Calculated properties

When an Al dangling bond (backed by three N) with added NH2 near the interface of Si3N4 on the polar faces of Al0.25Ga0.75N (in the Al0.25Ga0.75N layer, 0.7 Å from its metal-polar (0001) boundary with Si3N4 (interface 1)) is calculated with HISS (remark: one site in one model; the site was built around H, so may be tight; a lower structure may be missing; its depth differs with its charge; not checked against measurements), the passivation reaction energy (negative if exothermic) exchanging atoms with N2 molecules and H2 molecules at a Fermi level at mid-gap of Al0.25Ga0.75N is -0.99 eV and the NH3-based passivation reaction energy with 1/2 H2 by-product (negative if exothermic), Fermi energy at mid-gap of Al0.25Ga0.75N is 0.24 eV.
We ran HISS on a Si dangling bond (backed by three Si, a centre of the Pb family) with added NH2 near the interface of SiO2 on biaxially strained Si0.75Ge0.25(110) (in-plane lattice constant of Si) (z = 0.8 Å into Si0.75Ge0.25, with z = 0 at interface 2) (remark: one site in one model; the site was built around H, so may be tight; a lower structure may be missing; its depth differs with its charge; not checked against measurements) and found that its passivation reaction energy (negative if exothermic) exchanging atoms with N2 molecules and H2 molecules at a Fermi level at mid-gap of Si0.75Ge0.25 is -2.02 eV and its NH3-based passivation reaction energy with 1/2 H2 by-product (negative if exothermic), Fermi energy at mid-gap of Si0.75Ge0.25 is -0.80 eV.
When a Ga dangling bond (backed by three N) with added NH2 near the interface of Si3N4 on the polar faces of GaN (0.6 Å into the GaN from interface 1, the Ga face, (0001), of GaN against Si3N4) is calculated with r2SCAN meta-GGA (remark: one site in one model; the site was built around H, so may be tight; a lower structure may be missing; the passivant also bonds to other atoms; its depth differs with its charge; not checked against measurements), the passivation reaction energy (negative if exothermic) exchanging atoms with N2 molecules and H2 molecules at a Fermi level at mid-gap of GaN is -2.32 eV and the NH3-based passivation reaction energy with 1/2 H2 by-product (negative if exothermic), Fermi energy at mid-gap of GaN is -1.34 eV.